| Formula | Space group | Theory | Calculated band gap [eV] |
|---|---|---|---|
| NaNiF3 | Cmcm | r2SCAN+U | 5.2 |
| tetragonal La2MgO4 | I4/mmm | HSE06 hybrid DFT | 4.2 |